DFT results

Task: estimate the HSE06 result for the (001) surface of Na2IrO4 [C2/m] (5.2 Å film).
Answer: net magnetic moment μ 0.14 μB/atom

Task: estimate the optPBE-vdW result for Pd2Rh2Ni [No. 8].
Answer: net magnetic moment μ 0.24 μB/atom